First-principles data

Task: estimate the PySCF (B3LYP, small basis) result for SiMe3(NMe2), 140 °C.
Answer: saddle-point energy on oxide 0.54 eV, energy change for the reaction on oxide -0.76 eV and log10 selectivity towards oxide 12.1

Task: estimate the DFT code (PBE-D3) result for Me(CF3)BCl at a temperature of 200 °C.
Answer: saddle-point energy on oxide -0.03 eV, energy change for the reaction on oxide -0.50 eV and log10 selectivity towards oxide -2.39

Task: estimate the DFT code (PBE-D3) result for SiEt3(SMe), 300 °C.
Answer: saddle-point energy on oxide 0.96 eV, energy change for the reaction on oxide -0.59 eV and log10 selectivity towards oxide -0.83

Q: What does PySCF (B3LYP, small basis) give for SiMe(OMe)3, 140 °C?
A: The saddle-point energy on oxide is 0.96 eV, the energy change for the reaction on oxide is -0.22 eV and the log10 selectivity towards oxide is 3.67.

Task: estimate the B3LYP-D3(BJ) result for SiCl4, 150 °C.
Answer: saddle-point energy on oxide 0.74 eV and energy change for the reaction on oxide -0.55 eV

Q: What does B3LYP-D3(BJ) give for tetrakis(methylsulfanyl)silane (250 °C)?
A: The saddle-point energy on oxide is 0.88 eV and the energy change for the reaction on oxide is -0.65 eV.

Task: estimate the PySCF (B3LYP, small basis) result for TMS–N(CC(F)(F)F)CC(F)(F)F (375 °C).
Answer: saddle-point energy on oxide 1.18 eV, energy change for the reaction on oxide -0.73 eV and log10 of the fractional coverage θ on the less reactive surface -1.83

Task: estimate the DFT code (PBE-D3) result for the B(CF₃)Cl₂ molecule at 100 °C.
Answer: saddle-point energy on oxide -0.03 eV, energy change for the reaction on oxide -0.62 eV and log10 selectivity towards oxide -4.66

Task: estimate the DFT code (PBE-D3) result for GeHMe2(N1CCCC1), 250 °C.
Answer: saddle-point energy on oxide -0.10 eV, energy change for the reaction on oxide -0.41 eV, log10 selectivity towards oxide 7.58 and log10 of the fractional coverage θ on the less reactive surface -7.05

Q: What does our DFT code (PBE-D3) give for the SiH₂Cl₂ molecule at 200 °C?
A: The saddle-point energy on oxide is 0.39 eV, the energy change for the reaction on oxide is -0.26 eV, the log10 selectivity towards oxide is -4.72 and the common logarithm of the pressure–time product needed to coat the hole, in Pa·s is 1.54.

Task: estimate the DFT code (PBE-D3) result for B(CC(F)(F)F)Cl₂ at 100 °C.
Answer: saddle-point energy on oxide 0.11 eV, energy change for the reaction on oxide -0.60 eV and log10 selectivity towards oxide -4.98

Q: What does PySCF (B3LYP, small basis) give for GeHMe2(N1CCC1), 110 °C?
A: The saddle-point energy on oxide is 0.23 eV, the energy change for the reaction on oxide is -0.42 eV, the log10 selectivity towards oxide is 12.7 and the common logarithm of the pressure–time product needed to coat the hole, in Pa·s is 6.08.

Task: estimate the DFT code (PBE-D3) result for GeHMe2(NEt2), 120 °C.
Answer: saddle-point energy on oxide -0.07 eV, energy change for the reaction on oxide -0.56 eV, log10 selectivity towards oxide 9.62 and common logarithm of the pressure–time product needed to coat the hole, in Pa·s 2.47

Q: What does B3LYP-D3(BJ) give for SiMe(NMe2)3, 150 °C?
A: The saddle-point energy on oxide is 0.36 eV and the energy change for the reaction on oxide is -0.87 eV.

Task: estimate the PySCF (B3LYP, small basis) result for BCl2(OMe) at 100 °C.
Answer: saddle-point energy on oxide 0.49 eV, energy change for the reaction on oxide -0.44 eV and log10 selectivity towards oxide -4.50

Q: What does PySCF (B3LYP, small basis) give for B(C(F)F)Cl2, 150 °C?
A: The saddle-point energy on oxide is 0.23 eV, the energy change for the reaction on oxide is -0.53 eV and the log10 selectivity towards oxide is -2.79.